rutile phase of TiO2, C2/m phase, (111) film under 50% of the coherent epitaxial strain for RhO2 by r2SCAN+rVV10 (remark: not checked against measurements; its symmetry isn't settled) => O contribution to the valence band maximum 0.98, Ti weight at the conduction band minimum (CBM) 0.97
rutile TiO2 with 1 Al for Ti and 1 F for O in 8 formula units, lowest arrangement found, (110) film at -2% biaxial strain, space group Cm by r2SCAN+rVV10 (remark: not checked against measurements) => O contribution to the valence band maximum 0.96, Ti weight at the conduction band minimum (CBM) 0.92, O weight at the conduction band minimum (CBM) 0.08
rutile-phase TiO2 containing 2 Al in place of Ti and 1 vacant O site per 8 formula units, most stable configuration found, (101)-oriented film, +2% in-plane biaxial strain, P1 symmetry by r2SCAN+rVV10 (remark: not checked against measurements) => O contribution to the valence band maximum 0.97, Ti weight at the conduction band minimum (CBM) 0.89, O weight at the conduction band minimum (CBM) 0.09
perovskite SrTiO3/SrSnO3 (111) superlattice, 2/2 periodicity in cation planes, stress-free cell of Pc symmetry by r2SCAN+rVV10 (remark: not checked against measurements) => O contribution to the valence band maximum 0.96, Ti weight at the conduction band minimum (CBM) 0.87, O weight at the conduction band minimum (CBM) 0.08
Ta/N co-doped SrHfO3 perovskite (1 Ta replacing Hf and 1 N replacing O per 8 f.u.), most stable of the configurations tested, unstressed, P1 space group by r2SCAN+rVV10 (remark: not checked against measurements) => O contribution to the valence band maximum 0.47, N contribution to the valence band maximum 0.38, Ta contribution to the valence band maximum 0.09, Hf contribution to the valence band maximum 0.05, Ta weight at the conduction band minimum (CBM) 0.44, Hf weight at the conduction band minimum (CBM) 0.42
rock-salt MgO with 2 Be for Mg in 16 formula units, one quasi-random cell, (001) film at +1% biaxial strain, space group P1 by r2SCAN+rVV10 (remark: not checked against measurements) => O contribution to the valence band maximum 0.97, O weight at the conduction band minimum (CBM) 0.50, Mg weight at the conduction band minimum (CBM) 0.40, Be weight at the conduction band minimum (CBM) 0.10
perovskite LaLuO3, (001) film at +3% biaxial strain, space group P21/m by r2SCAN+rVV10 (remark: not checked against measurements; 4f levels left out) => O contribution to the valence band maximum 0.87, Lu contribution to the valence band maximum 0.08, La contribution to the valence band maximum 0.05, La weight at the conduction band minimum (CBM) 0.74, Lu weight at the conduction band minimum (CBM) 0.24
TiO2 (rutile phase, 8-f.u. supercell, 1 Ti replaced with Si), P-1 phase under (101) epitaxial strain to match IrO2 by r2SCAN+rVV10 (remark: not checked against measurements) => O contribution to the valence band maximum 0.97, Ti weight at the conduction band minimum (CBM) 0.95, O weight at the conduction band minimum (CBM) 0.05
rutile-phase TiO2 containing 2 Ga in place of Ti and 1 vacant O site per 8 formula units, most stable candidate in the search, (101) layer of P1 symmetry locked in plane to the IrO2 lattice by r2SCAN+rVV10 (remark: not checked against measurements; for one orientation of the dopants) => O contribution to the valence band maximum 0.99, Ti weight at the conduction band minimum (CBM) 0.87, O weight at the conduction band minimum (CBM) 0.07, Ga weight at the conduction band minimum (CBM) 0.05
perovskite-structured LaScO3, epitaxial (001) film, +2% in-plane biaxial strain, P21/m symmetry by r2SCAN+rVV10 (remark: not checked against measurements) => O contribution to the valence band maximum 0.95, Sc weight at the conduction band minimum (CBM) 0.59, La weight at the conduction band minimum (CBM) 0.37
rutile phase of TiO2, (110) film clamped to the lattice of SnO2, space group Ima2 by r2SCAN+rVV10 (remark: not checked against measurements) => O contribution to the valence band maximum 0.99, Ti weight at the conduction band minimum (CBM) 0.93, O weight at the conduction band minimum (CBM) 0.07
4-formula-unit SrTiO3 perovskite supercell with 1 Hf substituted for Ti, (001)-oriented film under -1% biaxial strain, space group P4 by r2SCAN+rVV10 (remark: not checked against measurements; functionals give different space groups; for one orientation of the dopants) => O contribution to the valence band maximum 0.97, Ti weight at the conduction band minimum (CBM) 0.96
Ruddlesden-Popper Sr4Hf3O10, stress-free, space group P21/c by r2SCAN+rVV10 (remark: not checked against measurements; the Ruddlesden-Popper cell can't hold tilts that may lower it) => O contribution to the valence band maximum 0.95, Hf weight at the conduction band minimum (CBM) 0.80, Sr weight at the conduction band minimum (CBM) 0.14, O weight at the conduction band minimum (CBM) 0.06
perovskite-structured CaTiO3, (001) film at +3% biaxial strain, space group Pmn21 by r2SCAN+rVV10 (remark: not checked against measurements) => O contribution to the valence band maximum 0.96, Ti weight at the conduction band minimum (CBM) 0.90, O weight at the conduction band minimum (CBM) 0.09
rutile-phase TiO2 containing 2 Al in place of Ti and 1 vacant O site per 16 formula units, lowest arrangement found, (001) film at -1% biaxial strain, space group Fmm2 by r2SCAN+rVV10 (remark: not checked against measurements; the rutile cell can't hold a distortion that may lower it) => O contribution to the valence band maximum 0.98, Ti weight at the conduction band minimum (CBM) 0.95
rutile-based superlattice of TiO2 and HfO2 layered parallel to the (001) plane, sublayers of 2 and 1 cation planes, respectively, stress-free P21/c structure by r2SCAN+rVV10 (remark: not checked against measurements; the rutile cell can't hold a distortion that may lower it; functionals give different space groups) => O contribution to the valence band maximum 0.99, Ti weight at the conduction band minimum (CBM) 0.94
TiO2 (anatase, 8 f.u. cell, 1 Hf in place of Ti), epitaxial (001) film, 0% in-plane biaxial strain, P-42m symmetry by r2SCAN+rVV10 (remark: not checked against measurements) => O contribution to the valence band maximum 0.97, Ti weight at the conduction band minimum (CBM) 0.97
TiO2:Al,F (rutile, 1 Al_Ti + 1 F_O in 8 f.u.), most stable candidate in the search, (110) layer of P1 symmetry locked in plane to the SnO2 lattice by r2SCAN+rVV10 (remark: not checked against measurements) => O contribution to the valence band maximum 0.98, Ti weight at the conduction band minimum (CBM) 0.93, O weight at the conduction band minimum (CBM) 0.07
coherent, periodic multilayer of rock-salt-type MgO and BeO with layers parallel to (001), P21 phase, 3/1 stacking of cation planes, no applied stress by r2SCAN+rVV10 (remark: not checked against measurements; functionals give different space groups) => O contribution to the valence band maximum 0.97, O weight at the conduction band minimum (CBM) 0.49, Mg weight at the conduction band minimum (CBM) 0.31, Be weight at the conduction band minimum (CBM) 0.20
TiO2 (rutile phase, 8-f.u. supercell, 1 Ti replaced with Hf), film of Cm symmetry, (110) orientation, epitaxially clamped to RuO2 by r2SCAN+rVV10 (remark: not checked against measurements; for one orientation of the dopants; its symmetry isn't settled) => O contribution to the valence band maximum 1, Ti weight at the conduction band minimum (CBM) 0.94, O weight at the conduction band minimum (CBM) 0.05
rutile-phase TiO2 containing 2 Al in place of Ti and 1 vacant O site per 8 formula units, most stable candidate in the search, (101) layer of P1 symmetry locked in plane to the MoO2 lattice by r2SCAN+rVV10 (remark: not checked against measurements) => O contribution to the valence band maximum 0.96, Ti weight at the conduction band minimum (CBM) 0.89, O weight at the conduction band minimum (CBM) 0.09
rutile-phase TiO2 containing 2 In in place of Ti and 1 vacant O site per 12 formula units, lowest-energy ordering sampled, stress-free Pm structure by r2SCAN+rVV10 (remark: not checked against measurements; the rutile cell can't hold a distortion that may lower it) => O contribution to the valence band maximum 0.98, Ti weight at the conduction band minimum (CBM) 0.86, O weight at the conduction band minimum (CBM) 0.09, In weight at the conduction band minimum (CBM) 0.05
8-formula-unit SrHfO3 perovskite supercell with 1 Mg substituted for Sr, stress-free, space group Pm by r2SCAN+rVV10 (remark: not checked against measurements) => O contribution to the valence band maximum 0.95, Hf weight at the conduction band minimum (CBM) 0.82, Sr weight at the conduction band minimum (CBM) 0.12, O weight at the conduction band minimum (CBM) 0.06
perovskite-structured BaTiO3, (110) film clamped to the lattice of SrRuO3, space group Amm2 by r2SCAN+rVV10 (remark: not checked against measurements) => O contribution to the valence band maximum 0.99, Ti weight at the conduction band minimum (CBM) 0.93, O weight at the conduction band minimum (CBM) 0.05
rutile-structured TiO2 with Ti-site co-substitution of 1 Lu and 1 Ta per 8-f.u. supercell, lowest-energy configuration in the search, zero-stress geometry, symmetry Cm by r2SCAN+rVV10 (remark: not checked against measurements; 4f levels left out) => O contribution to the valence band maximum 0.98, Ti weight at the conduction band minimum (CBM) 0.92
TiO2:La,Cl (rutile, 2 La_Ti + 2 Cl_O in 8 f.u.), most stable of the configurations tested, unstressed, P1 space group by r2SCAN+rVV10 (remark: not checked against measurements; the rutile cell is probably only metastable; the rutile cell is partly reconstructed) => O contribution to the valence band maximum 0.91, Ti weight at the conduction band minimum (CBM) 0.87, O weight at the conduction band minimum (CBM) 0.11
La-doped rutile TiO2 with 4 La replacing Ti and 2 O vacancies per 8 formula units, lowest arrangement found, stress-free, space group Cc by r2SCAN+rVV10 (remark: not checked against measurements; the rutile cell is probably only metastable; the rutile cell is partly reconstructed) => O contribution to the valence band maximum 0.91, La contribution to the valence band maximum 0.08, Ti weight at the conduction band minimum (CBM) 0.83, O weight at the conduction band minimum (CBM) 0.10, La weight at the conduction band minimum (CBM) 0.07
RP-structured Sr2TiO4, epitaxial (001) film, -1% in-plane biaxial strain, I4/mmm symmetry by r2SCAN+rVV10 (remark: not checked against measurements) => O contribution to the valence band maximum 0.97, Ti weight at the conduction band minimum (CBM) 0.95
rutile phase of TiO2, C2/m phase, (111) film under 50% of the coherent epitaxial strain for IrO2 by r2SCAN+rVV10 (remark: not checked against measurements; its symmetry isn't settled) => O contribution to the valence band maximum 0.98, Ti weight at the conduction band minimum (CBM) 0.97
Ruddlesden-Popper Sr3Ti2O7 with 2 Pb for Sr in 2 formula units, lowest arrangement found, stress-free, space group P-1 by r2SCAN+rVV10 (remark: not checked against measurements) => O contribution to the valence band maximum 0.68, Pb contribution to the valence band maximum 0.28, Ti weight at the conduction band minimum (CBM) 0.90, O weight at the conduction band minimum (CBM) 0.08